LDA gives BeTeO4 (I-4, #82) a theoretical direct gap Eg,dir of 2.926 eV.
MACE-MPA-0 (machine-learned potential) predicts that Zr3HfO8 (Pmm2, #25) (-1.6% uniaxial strain along [010]) has an atomic volume of 12 Å³ per atom.
PBEsol gives MoW2Nb (P4mm, #99) an orientationally averaged ρλ figure of merit of 8.032 10⁻¹⁶ Ω m², a (ρλ)_ab of 7.984 10⁻¹⁶ Ω m², a c-axis resistivity–mean free path product of 8.130 10⁻¹⁶ Ω m², a Poisson's ratio (Voigt–Reuss–Hill average) of 0.306, a longitudinal sound velocity vl (polycrystalline) of 5.515 km/s and a transverse elastic wave velocity in the polycrystal of 2.914 km/s.
WC predicts that Cd4SeTe3 (Pmm2, #25) has a directionally averaged hole effective mass (harmonic mean) of 0.124 m0.